Calculated properties

| Formula | Space group | System | Functional | Volume [Å³ per atom] |
|---|---|---|---|---|
| Al4GaN5 | Immm, no. 71 | under 6 GPa pressure | SCAN+rVV10 | 8 |